Calculated properties

HSE gives a neutral Cr vacancy (14-fold site) in Nb4WCr3N4 in Amm2 (24-atom cell, from the pure elements) (remark: doubtful: it includes the strain energy of another functional's geometry) a formation energy of 2.67 eV.

GGA-PBEsol predicts that the (010) face of Ag7Au2Ga2 in C2/m, monoclinic (d_slab = 8.0 Å) (remark: doubtful) has a density of states within about 0.2 eV of the Fermi level of 0.355 states/eV per atom.